{"formula": "Cd5MnPt6", "sg": "Immm", "xc": "HSE12", "calculated band-gap energy [eV]": 0.00}
{"formula": "MgZr4N5", "sg": "Immm", "case": "+3% biaxial strain in the (001) plane", "xc": "BEEF-vdW", "volume [Å^3/atom]": 12.5}
{"formula": "GeZn3", "sg": "P6_3/mmc", "case": "keeping the Cu3Ge lattice", "xc": "DFT-r2SCAN", "calculated band-gap energy [eV]": 0.00}
{"formula": "F8NbSc", "sg": "Amm2", "xc": "r²SCAN+rVV10", "volume [Å^3/atom]": 11.6}
{"formula": "Cl2H5N", "sg": "Imm2", "xc": "rev-vdW-DF2", "lowest zone-center optical phonon frequency (negative if imaginary) [cm⁻¹]": 91.82}
{"formula": "GaHf4N2Zn", "sg": "P-6m2", "xc": "WC", "calculated band-gap energy [eV]": 0.00}
{"formula": "Lu2Zr2S7", "sg": "Fd-3m", "xc": "DFT-PBEsol", "remark": "doubtful: the gap is so narrow that the bands may be inverted", "hole conductivity effective mass (directional harmonic mean) [m₀]": 0.243}
{"formula": "C4HfSi2Zr", "sg": "P3m1", "xc": "DFT-HSE06", "remark": "doubtful: it includes the strain energy of another functional's geometry", "E_f [eV/atom]": -0.12}
{"formula": "AuPdS4V2", "sg": "P-3m1", "xc": "DFT-HSE06", "calculated band-gap energy [eV]": 0.00}
{"formula": "BiRb2S4Y", "sg": "P2/m", "xc": "vdW-DF3-opt2", "calculated band-gap energy [eV]": 2.07}
{"formula": "AmOCl", "sg": "P4/nmm", "case": "+0.75% uniaxial strain along [110]", "xc": "AM05+U", "magnetic moment per atom [μ_B/atom]": 2.00}
{"formula": "Co3MnPt2", "sg": "C2/m", "xc": "PBEsol+DMFT", "largest persistent d-electron local moment in the paramagnet [μ_B]": 3.226, "largest instantaneous d-shell moment m_inst [μ_B]": 3.480}
{"formula": "C3Ta2TiV", "sg": "R3m", "xc": "OFR2", "remark": "doubtful: it includes the strain energy of another functional's geometry", "E_f [eV/atom]": -0.69}
{"formula": "GdKTe2", "sg": "R-3m", "case": "uniaxial strain ∥ [1-100]: +1.5%", "xc": "DFT-PBEsol", "remark": "doubtful: the result may have an error that comes from the set-up or the analysis", "hole conductivity effective mass (directional harmonic mean) [m₀]": 0.295}
{"formula": "F6KNRb2", "sg": "Fm-3m", "xc": "DFT (LDA)", "volume [Å^3/atom]": 14.6}
{"formula": "CuIn3Sc2", "sg": "P3m1", "xc": "DFT-PBEsol", "bulk modulus B [GPa]": 77}
{"formula": "Au2InZr3", "sg": "P4/mmm", "case": "uniaxial strain ∥ [001]: +2%", "xc": "DFT-r2SCAN", "calculated band-gap energy [eV]": 0.00}
{"formula": "GeO8Si2Zr", "sg": "P3", "xc": "rigid-ion Morse (force field)", "remark": "without LO-TO splitting", "top zone-centre optical mode [cm⁻¹]": 1077}
{"formula": "V7Fe", "sg": "I4/mmm", "xc": "r²SCAN+rVV10", "DOS within ~0.2 eV of EF [states/eV per atom]": 1.061}
{"formula": "Ag2AuGa6Pd", "sg": "P2", "xc": "DFT-r2SCAN", "first-shell ⟨d⟩ at the Ga site [angstrom]": 2.763}
{"formula": "AcBa2I2LaO4", "sg": "Pm", "case": "Amm2 ordering, 71% unlike pairs", "xc": "MACE-MPA-0 (machine-learned potential)", "energy relative to the Amm2 ordering with 53% unlike pairs [meV/atom]": 11.39}
{"formula": "Gd2B3C2", "sg": "Cmmm", "case": "+1.5% uniaxial strain along [001], other dimensions held", "xc": "DFT-HSE06", "magnetic moment per atom [μ_B/atom]": 2.06}
{"formula": "Fe4Co6Pd5Pt", "sg": "P-1", "xc": "r²SCAN-L", "remark": "doubtful: it includes the strain energy of another functional's geometry", "E_f [eV/atom]": 0.07}
{"formula": "hexagonal La2O3", "sg": "P-3m1", "case": "+2.4% shear strain between [0001] and [1-100]", "xc": "DFT-r2SCAN", "calculated band-gap energy [eV]": 4.23, "observed": "unstrained La2O3 (P-3m1): band gap 6.0 eV (approximate)"}